Computed values

## the reaction RuCl2(CO)3* → RuCl2(CO)2* + CO* on Ru(0001) precovered with 13.8 Al per nm², 1.02 nm² cell
RPBE//rev-vdW-DF2 results
remark: the surface itself rearranges; only an estimate, as no saddle converged
transition-state energy relative to the gas-phase reactant: -0.79 eV
ΔΔE_TS (covered − clean, each vs. gas phase): 1.71 eV